DFT results

Compound	Symmetry	Case	Method	Remark	Surface energy [J/m^2]
SiSeS	C2/m	(30-1) surface	r²SCAN+rVV10	-	0.1
CaMoN$_{3}$	C2/m, monoclinic	(40$\bar{1}$) surface	DFT-r2SCAN	-	1.0
Cu$_{2}$HfGa	P6$_{3}$/mmc, hexagonal	(10$\bar{1}$3) surface	DFT-r2SCAN	-	2.0
Mo$_{7}$Tc	Im$\bar{3}$m, cubic	(211) surface	DFT-r2SCAN	-	3.1
AgMnInTe$_{3}$	Cm, monoclinic	(20$\bar{1}$) surface	DFT-r2SCAN	-	0.3
Co$_{7}$Pt	Fm$\bar{3}$m, cubic	(111) surface	DFT-r2SCAN	-	2.1
NbPd$_{6}$Au	P4/mmm, tetragonal	(113) surface	DFT-r2SCAN	-	1.7
Li$_{2}$CeN$_{2}$	P$\bar{3}$m1, trigonal	(10$\bar{1}$1) surface	DFT-r2SCAN	-	0.8
Cs$_{2}$HgAsI$_{6}$	Fm$\bar{3}$m, cubic	(210) surface	r²SCAN+rVV10	-	0.2
CsBeBr$_{3}$	R3m, rhombohedral	(22$\bar{4}$3) surface	r²SCAN+rVV10	-	0.2
CoPtAl	Cmcm	(011) surface	DFT-r2SCAN	perhaps lowered by a distortion	1.9
Y$_{3}$Pt	Pnma, orthorhombic	(110) surface	DFT-r2SCAN	-	1.2